Computed values

When the recoil ejection of WCl from the surface of pristine W(110) after an uptake of 7.1 Cl atoms nm⁻² (WCl kicked as a unit along the outward surface normal, shared ligands included, bound by 10 W-W, 1 W-Cl and 2 Cl-W bonds, W 1.93 Å below the topmost atom, 0.85 nm² supercell, T = 0 K, one 12.68 eV recoil trajectory) is calculated with r2SCAN molecular dynamics, the magnetic moment within the WCl's atomic spheres (at 176.33 fs) is 3.63 μB, the magnetic moment within the WCl's atomic spheres (at 241.58 fs) is 3.92 μB and the magnetic moment within the WCl's atomic spheres (at 330.89 fs) is 4.00 μB.